Q: What does PBE+D3(BJ) give for an ultrathin sheet of rhombohedral BiGaCS (R3m) (2 layers)?
A: The cleavage energy is 0.37 J m⁻².

Task: estimate the HSE06@PBE result for PbGe3SSe3 (Pm).
Answer: calculated electronic band gap 1.10 eV

Q: What does DFT-r2SCAN give for the (010) surface of TaW (Cmmm) (11.6 Å film)?
A: The surface energy is 2.92 J m⁻².

Task: estimate the DFT-r2SCAN result for monoclinic Al12SbP3As8 (Cm).
Answer: direction-averaged hole mass mh (harmonic mean) 0.291 m0

Task: estimate the PBE+D3(BJ) result for the (010) surface of Si2N2O (Cmc21) (11.0 Å film).
Answer: valence band maximum below the vacuum level 6.57 eV

Q: What does PET-OMat-S+D3(BJ) (machine-learned potential) give for an ultrathin sheet of trigonal WSSe (P-3m1) (3 layers)?
A: The cleavage energy is 0.58 J m⁻².

Q: What does DFT-PBEsol give for a film with its surfaces parallel to the (11-20) planes of HfNbC2 (about 8 Å thick ({110} on the underlying cubic axes), with Ta for the outermost Nb)?
A: The calculated electronic band gap is 0.00 eV.

Task: estimate the DFT-PBE result for tetragonal ordered Sc0.6In0.2Al0.2N (I4mm) (remark: doubtful: it includes the strain energy of another functional's geometry).
Answer: formation enthalpy -1.28 eV atom⁻¹

Task: estimate the DFT-PBE result for the (010) monoclinic Ge2BiSbTe5 surface (Cm) (6.2 Å film).
Answer: valence band maximum below the vacuum level 4.61 eV

Task: estimate the DFT (LDA) result for substitutional Zr on the In site in monoclinic ordered Sc0.6In0.4N (C2/m) (1 in 6) (remark: doubtful: it includes the strain energy of another functional's geometry).
Answer: energy of substitution -4.27 eV

Task: estimate the DFT-PBE result for the (101) surface of L10 FePt (P4/mmm) (10.9 Å film) (remark: doubtful: it includes the strain energy of another functional's geometry).
Answer: surface energy 1.93 J m⁻²

Q: What does DFT-HSE06 give for a neutral N self-interstitial in trigonal Ga2InN3 (P3m1) (24-atom cell)?
A: The calculated maximum gap around the Fermi energy is 0.250 eV, the calculated energy of the lowest unoccupied state relative to the highest occupied state is 0.250 eV, the total spin magnetic moment of the cell is 1.003 Bohr magnetons and the maximum local spin moment is 0.431 Bohr magnetons.

Q: What does DFT-PBE give for monoclinic TiTaNbAl9 (Cm) (remark: doubtful: it includes the strain energy of another functional's geometry)?
A: The formation enthalpy is -0.38 eV atom⁻¹.

Task: estimate the rev-vdW-DF2 result for substitutional Sb on the Te site (site 3 of 3) in trigonal ordered MoSe0.5Te1.5 (P3m1) (1 in 12).
Answer: a-axis lattice constant 3.465 Å, cell length c 13.74 Å, average distance from the impurity site to the 3 nearest atoms 2.777 Å and relative change in mean atomic volume -0.913 %

Q: What does MACE-MPA-0 (machine-learned potential) give for tetragonal ordered LuSi2Ta0.5Nb0.5O8 (P-4m2)?
A: The Hill-averaged shear modulus GH is 93.87 GPa, the aggregate Young's modulus Y (VRH) is 244.0 GPa, the maximum zone-centre vibrational frequency of the computational cell is 1037 cm-1 and the E_mix (ref. LuSi2NbO8 and LuSi2TaO8, both I-4m2) is 0.052 meV/atom.

In experiments on CdTe (F-43m), a = 6.481 Å (zincblende, 298 K) and the density is 5.854 g/cm³ (zincblende).
Q: What does DFT-PBE give for CdTe?
A: The a-axis lattice constant is 6.618 Å, the crystal density is 5.499 g cm⁻³, the mean nearest-neighbour (NN) spacing is 2.866 Å and the min. internuclear distance is 2.866 Å.